DFT results

r2SCAN+rVV10 gives a ruthenium adatom on tungsten (100) (remark: the slab's magnetism may be an artefact) a distance to the closest W atom at the energetically most favorable site of 2.50 angstrom, a height h at the preferred adsorption site, above the top atom of the clean surface of 1.29 angstrom, a Bader charge at the most stable site of -0.86 e and an abs(μ_spin) on the adatom (Hirshfeld, lowest site) of 0.02 μB.